Calculated properties

We ran PBEsol on LaNi3Au2 [P6/mmm] and found that its incompressibility is 147 GPa.
When SrMo2SnAs6 [P-1, No. 2] is calculated with r2SCAN, the magnetization M is 0.00 Bohr magnetons per atom.
When MgCr(CO3)2 [P-1, No. 2] is calculated with r2SCAN+U+rVV10, the ΔEf is -1.99 eV per atom.
When V2SiO4 [Imma, No. 74] is calculated with r2SCAN, the maximum local magnetic moment is 2.11 μB, the volume magnetization μ0M is 0.00 T and the energy of the lowest non-ferromagnetic order relative to the ferromagnetic state is -350 meV per magnetic atom.
We ran r2SCAN on Rb3Li(O2)4 [I4/mmm, No. 139] and found that its density is 3.11 g/cm^3, its ΔE vs. competing phases is 34 meV atom⁻¹ and its E_coh per atom is 3.12 eV per atom.
We ran r2SCAN+U on Mg2CoO4 [Imma, No. 74] and found that its calculated smallest direct gap is 1.70 eV.
When Hf2Mn3Si [R-3m] is calculated with r2SCAN, the magnetization M is 0.27 Bohr magnetons per atom.
When Bi2Sb [R-3m] is calculated with r2SCAN+rVV10, the magnetization M is 0.00 Bohr magnetons per atom.
When InSn2As [R3m, No. 160] is calculated with r2SCAN+rVV10, the magnetization M is 0.00 Bohr magnetons per atom.
We ran r2SCAN on InNb3O6 [P-1, No. 2] and found that its magnetization M is 0.00 Bohr magnetons per atom.
When Hf5B2 [P-6m2, No. 187] is calculated with r2SCAN, the magnetization M is 0.00 Bohr magnetons per atom.
When Fe2Co3Sn [P4/nmm, No. 129] is calculated with r2SCAN, the magnetization M is 1.83 Bohr magnetons per atom.
When Cs4CuGaSe4 [I222, No. 23] is calculated with r2SCAN+rVV10, the magnetization M is 0.00 Bohr magnetons per atom.
We ran rev-vdW-DF2 on TaNb2Te5 [C2/m, No. 12] and found that its density is 7.94 g/cm^3 and its density of states at the Fermi level is 0.46 per eV per atom.
We ran r2SCAN on GaRuO3 [P21/c] and found that its maximum local magnetic moment is 0.90 μB, its volume magnetization μ0M is 0.00 T and its magnitude of the spin polarisation P at the Fermi energy is 0.00 %.
We ran derived from the RPA on the volume (on r2SCAN's orbitals) on ZnWN2 [R3m] and found that its density calculated in the random-phase approximation is 10.95 g/cm^3.
When Lu2Co15Ru2 [R-3m, No. 166] (double counting: fixed, kelvin: 600) is calculated with PBEsol+DMFT at 600 K with a fixed double counting, paramagnetic, the calculated paramagnetic-phase band gap from dynamical mean-field theory is 0.0 eV, the m*/m_band (DMFT) is 1.90, the γ per formula unit (DMFT) is 202.0 mJ/(mol K²), the largest long-lived local moment of the paramagnet along a single axis from dynamical mean-field theory is 0.60 μB and the largest equal-time local moment ⟨m_z²⟩^(1/2) from dynamical mean-field theory (DMFT) is 1.57 μB.
When InVTe3 [P21/m] is calculated with HSE06+D3 (remark: the magnetic order is undecided), the maximum local magnetic moment is 2.11 μB, the volume magnetization μ0M is 0.17 T and the energy of the lowest non-ferromagnetic order relative to the ferromagnetic state is 0.0 meV per magnetic atom.
We ran r2SCAN on FeScGaAlN4 [Cm, No. 8] and found that its maximum local magnetic moment is 3.28 μB, its volume magnetization μ0M is 0.00 T, its magnitude of the spin polarisation P at the Fermi energy is 0.00 % and its energy of the lowest non-ferromagnetic order relative to the ferromagnetic state is -591 meV per magnetic atom.
When ZnCr2ZrSe6 [I41/amd] is calculated with r2SCAN+rVV10, the maximum local magnetic moment is 2.89 μB, the volume magnetization μ0M is 0.00 T and the energy of the lowest non-ferromagnetic order relative to the ferromagnetic state is -6 meV per magnetic atom.
We ran r2SCAN on LiBa4YIr2O12 [R-3m, No. 166] and found that its density is 7.19 g/cm^3, its ΔE vs. competing phases is -37 meV atom⁻¹ and its E_coh per atom is 5.46 eV per atom.
When Sc9O3N7 [Cm, No. 8] is calculated with r2SCAN, the magnetization M is 0.00 Bohr magnetons per atom.
We ran r2SCAN+rVV10 on Rh2WO7 [P-1] (remark: the magnetic order is undecided) and found that its magnetization M is 0.00 Bohr magnetons per atom.
We ran r2SCAN on MnAlB4 [I-4m2, No. 119] and found that its magnetization M is 0.42 Bohr magnetons per atom.
When Pd3H2 [P-3m1] is calculated with r2SCAN, the incompressibility is 165 GPa.
We ran r2SCAN on TiTaN3 [Pcca, No. 54] and found that its density is 8.12 g/cm^3, its ΔE vs. competing phases is 44 meV atom⁻¹ and its E_coh per atom is 6.83 eV per atom.
We ran r2SCAN+rVV10 on Ag3ZrNbS5 [Cm] and found that its density is 5.60 g/cm^3, its ΔE vs. competing phases is 76 meV atom⁻¹, its E_coh per atom is 4.64 eV per atom and its density of states at the Fermi level is 0.15 per eV per atom.
We ran r2SCAN with spin-orbit coupling in second variation on 1T-VSe2 and found that its orbital magnetic moment of the most magnetic atom (r2SCAN) is -0.022 μB.
When Bi2MnSnS6 [Pmn21] is calculated with r2SCAN+rVV10, the calculated energy gap is 0.58 eV.
We ran r2SCAN on Mn3Ni14Be8Si3 [P4/nmm, No. 129] and found that its cell volume per atom is 9.9 Å³ per atom.
When Mg6Ti8N9 [P-3m1, No. 164] is calculated with r2SCAN, the density is 3.92 g/cm^3, the E_coh per atom is 5.38 eV per atom and the density of states at the Fermi level is 0.365 per eV per atom.
When AlCO4 [P-1, No. 2] is calculated with r2SCAN+rVV10, the ΔEf is -2.06 eV per atom.